Simulation summary

CsAuBr2 (R-3m) was studied in r2SCAN + spin-orbit coupling, where its spin splitting of the valence band equals 0.00 meV, its α (VB spin splitting) equals 0.00 eV Å, its spin-orbit-induced spin splitting in the conduction band equals 0.00 meV and its conduction band spin splitting parameter α$_c$ equals 0.00 eV Å.
Within r2SCAN + spin-orbit coupling, Be$_3$MgRbF$_9$ (P$\bar{6}$c2) is found to have a spin splitting of the valence band of 13 meV and a spin-orbit-induced spin splitting in the conduction band of 0.00 meV.
Within r2SCAN + spin-orbit coupling, As4S4 (C2/c) is found to have a spin splitting of the valence band of 0.00 meV, an α (VB spin splitting) of 0.00 eV Å, a spin-orbit-induced spin splitting in the conduction band of 0.00 meV and a conduction band spin splitting parameter α$_c$ of 0.00 eV Å.
Within r2SCAN + spin-orbit coupling, AuCsS$_3$ (C2/c) is found to have a spin splitting of the valence band of 0.00 meV, an α (VB spin splitting) of 0.00 eV Å, a spin-orbit-induced spin splitting in the conduction band of 0.00 meV and a conduction band spin splitting parameter α$_c$ of 0.00 eV Å.
Cs2PdC2 (P-3m1) was studied in r2SCAN + spin-orbit coupling, where its spin splitting of the valence band equals 0.00 meV, its α (VB spin splitting) equals 0.00 eV Å, its spin-orbit-induced spin splitting in the conduction band equals 0.00 meV and its conduction band spin splitting parameter α$_c$ equals 0.00 eV Å.
TaTi$_2$La$_2$RbO$_{10}$ (P4mm) was studied in r2SCAN + spin-orbit coupling, where its spin splitting of the valence band equals 0.00 meV and its spin-orbit-induced spin splitting in the conduction band equals 0.00 meV.
Within r2SCAN + spin-orbit coupling, C$_{10}$H$_{10}$Ag$_3$N$_3$O$_{12}$S$_2$ (Pc) is found to have a spin splitting of the valence band of 2 meV and a spin-orbit-induced spin splitting in the conduction band of 0.00 meV.
Within r2SCAN + spin-orbit coupling, BaHfSi3O9 (P-6c2) is found to have a spin splitting of the valence band of 4 meV and a spin-orbit-induced spin splitting in the conduction band of 0.00 meV.
Within r2SCAN + spin-orbit coupling, PdMgLa$_2$O$_6$ (P2$_1$/c) is found to have a spin splitting of the valence band of 0.00 meV, an α (VB spin splitting) of 0.00 eV Å, a spin-orbit-induced spin splitting in the conduction band of 0.00 meV and a conduction band spin splitting parameter α$_c$ of 0.00 eV Å.
C$_7$H$_5$Br$_2$O$_2$Re (P2$_1$/m) was studied in r2SCAN + spin-orbit coupling, where its spin splitting of the valence band equals 0.00 meV, its α (VB spin splitting) equals 0.00 eV Å, its spin-orbit-induced spin splitting in the conduction band equals 0.00 meV and its conduction band spin splitting parameter α$_c$ equals 0.00 eV Å.
Within r2SCAN + spin-orbit coupling, InBi$_3$Se$_6$ (R3m) is found to have a spin splitting of the valence band of 72 meV, an α (VB spin splitting) of 1.2 eV Å, a spin-orbit-induced spin splitting in the conduction band of 69 meV and a conduction band spin splitting parameter α$_c$ of 1.5 eV Å.
Within r2SCAN + spin-orbit coupling, La$_3$Sb$_5$O$_{12}$ (I$\bar{4}$3m) is found to have a spin splitting of the valence band of 0.00 meV and a spin-orbit-induced spin splitting in the conduction band of 3 meV.